Simulation summary

Task: estimate the r2SCAN result for Al2CuTi [P4/mmm, tetragonal].
Answer: resistivity times mean free path, ρλ (mean over directions) 13.09 10⁻¹⁶ Ω m², resistivity times mean free path, ρλ (in the basal plane) 15.33 10⁻¹⁶ Ω m², resistivity times mean free path, ρλ (along c) 10.12 10⁻¹⁶ Ω m², Poisson's ratio (Hill average) 0.229, longitudinal speed of sound in a polycrystal 7.096 km/s and transverse speed of sound in a polycrystal 4.206 km/s

Task: estimate the PBEsol result for Al2RuNb [I-4m2, tetragonal].
Answer: resistivity times mean free path, ρλ (mean over directions) 13.89 10⁻¹⁶ Ω m², resistivity times mean free path, ρλ (in the basal plane) 26.07 10⁻¹⁶ Ω m², resistivity times mean free path, ρλ (along c) 7.180 10⁻¹⁶ Ω m², Poisson's ratio (Hill average) 0.361, longitudinal speed of sound in a polycrystal 6.086 km/s and transverse speed of sound in a polycrystal 2.839 km/s

Q: What does r2SCAN give for Mo2Ta [I4/mmm, tetragonal]?
A: The resistivity times mean free path, ρλ (mean over directions) is 9.302 10⁻¹⁶ Ω m², the resistivity times mean free path, ρλ (in the basal plane) is 8.726 10⁻¹⁶ Ω m², the resistivity times mean free path, ρλ (along c) is 10.72 10⁻¹⁶ Ω m², the Poisson's ratio (Hill average) is 0.302, the longitudinal speed of sound in a polycrystal is 5.668 km/s and the transverse speed of sound in a polycrystal is 3.020 km/s.

Q: What does PBEsol give for SnPdAuIn [P3m1, trigonal]?
A: The resistivity times mean free path, ρλ (mean over directions) is 9.469 10⁻¹⁶ Ω m², the resistivity times mean free path, ρλ (in the basal plane) is 8.179 10⁻¹⁶ Ω m², the resistivity times mean free path, ρλ (along c) is 13.84 10⁻¹⁶ Ω m² and the Poisson's ratio (Hill average) is 0.398.